Calculated properties

[one-shot HSE06 on r2SCAN+rVV10 orbitals and geometries] a free-standing (-111) film of 6 cation layers cut from monoclinic (P21/c) ZrO2, bare, doped with 1 Sr for Zr and 1 O vacancy per 44 Å² cell, dopants in the second cation layer (remark: not checked against measurements): dopant solution energy (rocksalt SrO consumed, monoclinic ZrO2 formed) = 1.085 eV per Sr
[r2SCAN+rVV10] a free-standing (-111) film of 6 cation layers cut from monoclinic (P21/c) Hf0.5Zr0.5O2, Hf and Zr in alternate planes, bare, doped with 1 Sr for Hf and 1 O vacancy per 44 Å² cell, dopants in the middle layers (remark: not checked against measurements): dopant solution energy (rocksalt SrO consumed, monoclinic HfO2 formed) = 1.673 eV per Sr, magnitude of the change in the vacuum-level step ΔE_vac due to doping = 0.10 eV